Calculated properties

| Compound | Symmetry | Functional | Result | measured |
|---|---|---|---|---|
| chalcopyrite lithium indium telluride | - | r²SCAN+rVV10 | theoretical density 4.79 g/cm³; energy above the lowest-energy combination of other phases -46 meV/atom; cohesion energy 3.07 eV per atom | density = 4.87 g/cm³ (tetragonal) |
| Gd2NiAs2 | P63/mmc, #194 | DFT (r2SCAN) | ΔEf -1.37 eV per atom | - |
| Li2EuAlO4 | I-42m | DFT (r2SCAN) | magnetic moment per atom 0.75 μB/atom | - |
| PdSeS | P21 | hybrid DFT (HSE06) | computed energy gap 1.19 eV | PdSeS (PdS2 type): band gap = 0.65 eV |